[rev-vdW-DF2//r2SCAN+rVV10] bare anatase TiO2(101) after chlorine-for-oxygen substitution (5.2 O nm⁻² replaced, Cl:O exchange ratio 2:1), cell area 1.16 nm²: ΔE_vac vs. the unmodified surface (referenced to the potential deep in the slab) = 1.28 eV
[r2SCAN+rVV10] SrTiO3 (perovskite, 4 f.u.) with N-for-O substitution (×2) and O vacancy (×1), most favorable arrangement found, P1 symmetry, no external stress (remark: not checked against measurements): calculated bandgap energy = 1.89 eV
[HSE06] β-Ga2O3 (C2/m, #12), Ga-vacancy-assisted migration of Ga-site Mg, path: the lowest for long-range travel along one line, charge -4 (remark: the pair may not be bound; a rival form or path lies close; not checked against measurements): activation volume for migration (positive when the barrier increases with pressure) = -3.3 Å3, rate of change of the diffusion barrier with equibiaxial tensile strain in the (001) plane = 44 meV/%, dE_m/dε (uniaxial stress ∥ [100], tensile ε > 0) = 100 meV/%
[harmonic transition-state theory on rev-vdW-DF2] the reaction Mo(PhEt)2* + O* → Mo(PhEt)* + cyclo[C(CH2CH3)(O)CHCHCHCHCH]* on Mo(110), PhEt: ethylbenzene (remark: this method missed its lab check on barriers; the path may rise further; only an estimate, as no saddle converged): log10 of the forward rate constant in s⁻¹ at 200 °C, per site at unit coverages = -3.0, log10 of the forward rate constant in s⁻¹ at 300 °C, per site at unit coverages = -0.3, log10 of the forward rate constant in s⁻¹ at 400 °C, per site at unit coverages = 1.5, common logarithm of the rate constant of the back reaction in s⁻¹ per site, at 300 °C and unit coverages = -13.5